## O vacancy near the (112̄0)-oriented 4H-SiC/SiO₂ interface, 0.6 Å deep in a-SiO₂, measured from interface 1
TASK results
remark: one site in one model; one charge is only metastable; the same calculation in HSE06 missed its lab check
defect level (+2/+1) above EV of 4H-SiC: -0.42 eV
defect level (+1/0) above EV of 4H-SiC: -0.17 eV